DFT results

| Compound | Symmetry | Functional | Tuned share of exact exchange at short range [%] | Spread of the Wannier function that it's tuned on [Å²] |
|---|---|---|---|---|
| SrSnGeO5 | C2/c, monoclinic | an optimally tuned hybrid (PBE-based) | 26.9 | 0.95 |
| Ga2Te5 | I4/m, tetragonal | an optimally tuned hybrid (PBE-based) | 22.9 | 3.74 |
| Cu2MgSiSe4 | Pmn21 | an optimally tuned hybrid (PBE-based) | 26.8 | 3.78 |
| BaTi(PO4)2 | C2/m, monoclinic | an optimally tuned hybrid (PBE-based) | 34.6 | 1.11 |
| antifluorite Mg2Ge | - | an optimally tuned hybrid (PBE-based) | 20.5 | 4.48 |
| AgPt2Se4 | P2/m, monoclinic | an optimally tuned hybrid (PBE-based) | 23.1 | 2.64 |
| CaCu2S2 | P-3m1 | an optimally tuned hybrid (PBE-based) | 25.7 | 2.46 |
| CaMg3(CO3)4 | R-3, rhombohedral | an optimally tuned hybrid (PBE-based) | 36.8 | 1.63 |
| α-GaF3 | - | an optimally tuned hybrid (PBE-based) | 41.7 | 0.60 |
| CuBS2 | I-42d | an optimally tuned hybrid (PBE-based) | 24.4 | 3.65 |
| Cu2WTe4 | I-42m, tetragonal | an optimally tuned hybrid (PBE-based) | 20.7 | 3.81 |
| CsPt2S3 | R-3m | an optimally tuned hybrid (PBE-based) | 22.4 | 1.78 |
| Hg2SnSiP4 | I-4 | an optimally tuned hybrid (PBE-based) | 19.3 | 3.67 |
| Ag2CO3 | P21/m | an optimally tuned hybrid (PBE-based) | 37.6 | 1.08 |
| PbS2 | R-3m, rhombohedral | an optimally tuned hybrid (PBE-based) | 13.5 | 6.23 |
| TlCu2TaS4 | Ama2, orthorhombic | an optimally tuned hybrid (PBE-based) | 25.5 | 2.37 |
| BaPbSi2O6 | Cmcm | an optimally tuned hybrid (PBE-based) | 30.3 | 1.22 |
| Li2CdI4 | I-42m, tetragonal | an optimally tuned hybrid (PBE-based) | 49.0 | 2.37 |
| Ba4TiO6 | R-3c, rhombohedral | an optimally tuned hybrid (PBE-based) | 21.7 | 1.76 |
| orthorhombic ZnSiN2 | Pna21 | an optimally tuned hybrid (PBE-based) | 26.0 | 1.35 |
| Be2Si2Bi3P | C2 | an optimally tuned hybrid (PBE-based) | 23.2 | 4.77 |
| CuGaSnSe4 | I-4, tetragonal | an optimally tuned hybrid (PBE-based) | 28.9 | 2.39 |
| Ag2CdSiSe3S | Cm | an optimally tuned hybrid (PBE-based) | 32.5 | 2.40 |
| Cu2GaAlS4 | I-4 | an optimally tuned hybrid (PBE-based) | 26.1 | 3.38 |
| ordered CdTe0.25S0.75 | P-43m, cubic | an optimally tuned hybrid (PBE-based) | 34.6 | 3.46 |
| CaCu2O2 | Pnma, orthorhombic | an optimally tuned hybrid (PBE-based) | 27.7 | 0.90 |
| BeCdGe2P4 | I-4 | an optimally tuned hybrid (PBE-based) | 20.8 | 3.47 |
| stannite Cu2CdSiTe4 | I-42m, tetragonal | an optimally tuned hybrid (PBE-based) | 31.3 | 3.53 |
| rutile-type ZrO2 | - | an optimally tuned hybrid (PBE-based) | 25.4 | 1.15 |
| Al7BN8 | Cm, monoclinic | an optimally tuned hybrid (PBE-based) | 28.1 | 1.31 |
| K4BeAs2 | R-3m, rhombohedral | an optimally tuned hybrid (PBE-based) | 32.7 | 3.43 |
| La4O4Se3 | Amm2, orthorhombic | an optimally tuned hybrid (PBE-based) | 29.6 | 2.69 |